[r2SCAN] Ir in C2/m, no. 12: density = 20.63 g/cm³, energy above competing phases = 234 meV/atom, cohesive energy = 6.89 eV/atom, states at Fermi level = 0.97 per eV per atom [measured: Ir (Fm-3m): cohesive energy 6.93 eV per atom (sublimation energy); Ir (cubic, Fm-3m): density 22.5 g/cm³]
[r2SCAN] Ba₂CdHfO₅ in Ima2, no. 46: density = 7.12 g/cm³, energy above competing phases = 58 meV/atom, cohesive energy = 5.74 eV/atom
[r2SCAN] VRe₃N₂ in P-6m2, no. 187: density = 16.05 g/cm³, energy above competing phases = -11 meV/atom, cohesive energy = 6.68 eV/atom, states at Fermi level = 0.42 per eV per atom
[r2SCAN+rVV10] Rb4CdW2O6F6 in R-3m: density = 5.34 g/cm³, energy above competing phases = 55 meV/atom, cohesive energy = 4.94 eV/atom
[r2SCAN] MnFe₃N₄ in P4mm, no. 99: density = 6.32 g/cm³, cohesive energy = 4.62 eV/atom, states at Fermi level = 0.49 per eV per atom
[PBEsol] BaZn₂(AsO₄)₂ in R-3, no. 148: density = 5.37 g/cm³, energy above competing phases = 25 meV/atom
[r2SCAN] CaCdSi2P4 in Pc: density = 3.11 g/cm³, energy above competing phases = 77 meV/atom, cohesive energy = 3.74 eV/atom
[r2SCAN] Al₃TaO₇ in P-1, no. 2: density = 5.88 g/cm³, energy above competing phases = 63 meV/atom, cohesive energy = 6.70 eV/atom
[vdW-DF-cx] KPbOF in F-43m, no. 216: density = 6.18 g/cm³, energy above competing phases = 105 meV/atom
[r2SCAN] V₄Mn₃Co in R-3m, no. 166: density = 7.30 g/cm³, cohesive energy = 4.28 eV/atom, states at Fermi level = 0.415 per eV per atom
[r2SCAN] Na₂MgGeO₄ in Pc, no. 7: density = 3.22 g/cm³, energy above competing phases = -6 meV/atom, cohesive energy = 4.60 eV/atom
[r2SCAN+rVV10] KSn₂Sb₂ in C2/m, no. 12: density = 5.18 g/cm³, states at Fermi level = 0.219 per eV per atom
[r2SCAN] Nd₂O₃ in R-3, no. 148: density = 6.45 g/cm³, energy above competing phases = 25 meV/atom [measured: Nd2O3 (P-3m1): density 7.2 g/cm³]
[r2SCAN+U] K₃Mo₄O₁₂ in R-3, no. 148: density = 3.39 g/cm³, energy above competing phases = 19 meV/atom
[r2SCAN] Cu2ZnGeO4 in C2/m: density = 6.16 g/cm³, energy above competing phases = 36 meV/atom, cohesive energy = 4.33 eV/atom
[r2SCAN] Mg₃Ti₄GeO₁₂ in R-3, no. 148: density = 3.85 g/cm³, energy above competing phases = 29 meV/atom, cohesive energy = 6.13 eV/atom
[r2SCAN+rVV10] In3AlSb2As2 in P2221: density = 5.34 g/cm³, energy above competing phases = 45 meV/atom, cohesive energy = 3.22 eV/atom
[r2SCAN] Hf₂CuAu₃ in P4/nmm, no. 129: density = 15.92 g/cm³, energy above competing phases = 64 meV/atom, cohesive energy = 4.94 eV/atom, states at Fermi level = 0.37 per eV per atom
[r2SCAN] Rb₃Ta₃W₁₃S₃₂ in P-6, no. 174: density = 5.59 g/cm³, energy above competing phases = -39 meV/atom, cohesive energy = 5.47 eV/atom
[r2SCAN+rVV10] Li₅Ga₁₁Sb₆SiSe₁₂ in P1, no. 1: density = 4.68 g/cm³, energy above competing phases = 33 meV/atom, cohesive energy = 3.41 eV/atom
[r2SCAN] Li₂SrSiSe₄ in I-42m, no. 121: density = 3.90 g/cm³, energy above competing phases = -22 meV/atom, cohesive energy = 3.86 eV/atom
[r2SCAN] ordered ZrGe₀.₅Si₀.₅Se in P-4m2, no. 115: density = 6.44 g/cm³, energy above competing phases = 5 meV/atom, cohesive energy = 5.35 eV/atom, states at Fermi level = 0.10 per eV per atom
[r2SCAN] Hf₃SnO₈ in P2, no. 3: density = 8.90 g/cm³, energy above competing phases = 34 meV/atom, cohesive energy = 7.04 eV/atom
[r2SCAN] Hf₄TaN₄ in I4/m, no. 87: density = 14.04 g/cm³, energy above competing phases = 74 meV/atom, cohesive energy = 7.47 eV/atom, states at Fermi level = 0.27 per eV per atom
[r2SCAN] KTa₈C₈ in I4/mmm, no. 139: density = 12.24 g/cm³, energy above competing phases = 99 meV/atom, cohesive energy = 7.93 eV/atom, states at Fermi level = 0.31 per eV per atom
[r2SCAN] MgMo₂O₇ in C2/c, no. 15: density = 2.63 g/cm³, energy above competing phases = 43 meV/atom, cohesive energy = 5.57 eV/atom
[r2SCAN+rVV10] SnF₄ in I4/mmm, no. 139: density = 5.09 g/cm³, energy above competing phases = -534 meV/atom, cohesive energy = 4.03 eV/atom [measured: density 4.975 g/cm³, cohesive energy 3.69 eV per atom (heats of formation)]
[r2SCAN] Ti₂V₄C₅ in C2/m, no. 12: density = 5.37 g/cm³, energy above competing phases = -15 meV/atom, cohesive energy = 6.79 eV/atom, states at Fermi level = 0.27 per eV per atom
[r2SCAN+rVV10] K₁₇Mg₉CdOF₃₅ in I4mm, no. 107: density = 3.08 g/cm³, cohesive energy = 4.42 eV/atom
[r2SCAN+D4] SbOCl in Pnma, no. 62: density = 4.29 g/cm³, energy above competing phases = 18 meV/atom [measured: SbOCl (P21/c): density 4.36 g/cm³ (single crystal, X-ray density from cell, X-ray diffraction)]
[r2SCAN] Nb₃Ni₆Al₂ in Im-3m, no. 229: density = 7.98 g/cm³, energy above competing phases = 43 meV/atom, cohesive energy = 5.30 eV/atom, states at Fermi level = 0.82 per eV per atom
[r2SCAN] AgAl₂AsS₂ in Cmc2₁, no. 36: density = 3.81 g/cm³, energy above competing phases = 37 meV/atom, cohesive energy = 3.93 eV/atom